First-principles data

Cu (Fm-3m), Ru-N pair (Ru on Cu's site and interstitial N), 108-site supercell, 1.86 Å apart, sharing 4 host neighbours, N beside 5 Cu
functional: r²SCAN
shortest N-Cu interatomic distance: 1.93 angstrom